{"formula": "Fe5Al4Si(110)", "sg": "#123", "case": "6.0 Å slab", "xc": "vdW-DF2", "total magnetic moment per atom [μ_B/atom]": 0.56}
{"formula": "MgCoB", "sg": "#129", "case": "neutral vacant magnesium site (Va_Mg), relative to the pure elements, supercell of 24 atoms", "xc": "DFT (PBEsol)", "formation energy E_f [eV]": 1.80}
{"formula": "Cr2MnZnF8", "sg": "C2/m", "xc": "vdW-DF2", "remark": "not the ground state", "calculated bandgap energy [eV]": 0.34}
{"formula": "RbGeO6I(11-20)", "sg": "#149", "case": "10.1 Å slab", "xc": "DFT (PBEsol)", "CBM depth below vacuum [eV]": 5.49}
{"formula": "Ti6O(010)", "sg": "#65", "case": "4.1 Å slab", "xc": "DFT (r2SCAN)", "average nearest-neighbor distance [Å]": 2.141, "z_max − z_min of the slab's atomic positions [Å]": 2.634, "min. internuclear distance [Å]": 1.975}
{"formula": "Mg3Pd4Sb", "sg": "#166", "case": "neutral vacant magnesium site (Va_Mg) (14-fold site), relative to the pure elements, supercell of 32 atoms", "xc": "r2SCAN-L", "remark": "doubtful: it includes the strain energy of another functional's geometry", "formation energy E_f [eV]": 1.77}
{"formula": "Sn2HgBi2(001)", "sg": "#2", "case": "11.5 Å slab", "xc": "optB86b-vdW", "E_vac − E_F [eV]": 4.23}
{"formula": "CaPtGe(001)", "sg": "#14", "case": "13.9 Å slab", "xc": "optB86b-vdW", "E_vac − E_F [eV]": 4.00}
{"formula": "Sr4Mg3Ag(110)", "sg": "#123", "case": "11.4 Å slab", "xc": "HISS", "calculated bandgap energy [eV]": 0.00}
{"formula": "Ge2N2O", "sg": "#36", "xc": "HISS", "calculated largest gap near E_F [eV]": 5.660, "calculated electronic gap between occupied and empty levels [eV]": 5.660}
{"formula": "In3GaAl4As8", "sg": "#8", "case": "silicon-for-indium substitution (Si_In) (site 3 of 3), substituted fraction x = 1/6", "xc": "DFT (PBEsol)", "remark": "doubtful", "cell spin magnetic moment [μB]": 0.364, "maximum local spin moment [μB]": 0.055}
{"formula": "ordered YTe0.5S0.5", "sg": "#194", "xc": "DFT (r2SCAN)", "a [Å]": 4.056, "lattice parameter c [Å]": 13.98, "crystal density [g/cm³]": 5.624, "average nearest-neighbor distance [Å]": 2.839, "min. internuclear distance [Å]": 2.746}
{"formula": "In2Al2As3Sb", "sg": "#156", "case": "sulfur-for-antimony substitution (S_Sb), substituted fraction x = 1/4", "xc": "DFT (PBEsol)", "energy of substitution [eV]": -0.56}
{"formula": "InAlPAs", "sg": "#24", "case": "sulfur-for-arsenic substitution (S_As), substituted fraction x = 1/10", "xc": "WC", "calculated largest gap near E_F [eV]": 1.217, "calculated electronic gap between occupied and empty levels [eV]": 0.000}
{"formula": "AlP3", "case": "(10-11) film, ≈10 Å thick, Al → In substitution at the outermost Al sites", "xc": "BEEF-vdW", "ionisation energy [eV]": 4.28}
{"formula": "Y3RhZn2", "sg": "#123", "xc": "MS1", "D(E) averaged from about 0.4 eV below to about 0.4 eV above E_F [states/eV per atom]": 0.661}
{"formula": "La2Cu3Si", "sg": "P63/mmc", "case": "(10-10) surface, 4.8 Å film", "xc": "vdW-DF-cx", "remark": "doubtful: it includes the strain energy of another functional's geometry", "surface energy γ [J m-2]": 1.46}
{"formula": "ordered In0.5Sc0.5N", "sg": "#26", "case": "neutral vacant indium site (Va_In), 32-atom supercell", "xc": "DFT-LDA", "cell spin magnetic moment [μB]": 3, "maximum local spin moment [μB]": 0.590}
{"formula": "ilmenite-type CdSnO3", "case": "iridium-for-cadmium substitution (Ir_Cd), substituted fraction x = 1/8", "xc": "DFT (PBEsol)", "energy of substitution [eV]": 3.56}
{"formula": "wurtzite GaP", "sg": "P63mc", "case": "Ta substituting for Ga, 1 in 18", "xc": "AK13", "cell spin magnetic moment [μB]": 1.999, "maximum local spin moment [μB]": 1.320}
{"formula": "Mo2AsS2", "sg": "#2", "case": "neutral vacant arsenic site (Va_As), relative to the pure elements, supercell of 30 atoms", "xc": "DFT (r2SCAN)", "formation energy E_f [eV]": 1.75}
{"formula": "CuMnBiSe3", "sg": "#11", "xc": "DFT (r2SCAN)", "remark": "not the ground state", "volume per atom [Å3/atom]": 22.7}
{"formula": "Ge6STe5", "sg": "P1", "case": "neutral Ge vacancy (site 6 of 6), 24-atom cell", "xc": "DFT (PBEsol)", "average nearest-neighbor outward relaxation at the defect site [Å]": -0.018, "largest displacement magnitude among host-lattice atoms [Å]": 0.539}
{"formula": "Zr7TiCo2Ag6", "sg": "#107", "xc": "DFT (r2SCAN)", "remark": "doubtful: the cells may be in different spin or electronic states, so their differences needn't come from the stated change", "total magnetic moment per atom [μ_B/atom]": 0.10}